Formula  Symmetry  Case  Method  Remark  Formation energy with Fermi level at valence band top (charge +2) [eV]  Formation energy with Fermi level at valence band top (charge +1) [eV]  Formation energy with Fermi level at valence band top (charge 0) [eV]
CdZnSe2  Cm  Se vacancy, site 2a at 0.93 0 0.32, in the growth that favours it most  r²SCAN+rVV10 with HSE06 band edges  further charges may be stable  -0.10  1.34  2.08